Simulation summary

formula; case; functional; remark; result
interstitial H in the near-interface region of the Al₂O₃/In-terminated InP(001) system; 6.1 Å into the InP from interface 2, the lower cation-terminated (001) face of InP against Al2O3, bonded to 1 P at charge +1, bonded to 1 In at charge -1; HISS; "one site in one model; its depth differs with its charge; the same calculation in HSE06 missed its lab check"; ε(+1/-1) − E_VBM, InP 1.53 eV
indium dangling bond with two P neighbours and one O neighbour plus an added F atom, near a HfO₂/InP(001) (In-terminated) interface; 1.0 Å into the InP from interface 2, the lower cation-terminated (001) face of InP against HfO2; hybrid DFT (HSE06); "one site in one model; one charge is only metastable; a lower structure may be missing; the passivant also bonds to other atoms; the passivant doesn't stay bonded at the defect; the defect moves or rebonds away from this site; its depth differs with its charge; this method missed its lab check"; ε(+2/+1) − E_VBM, InP 2.16 eV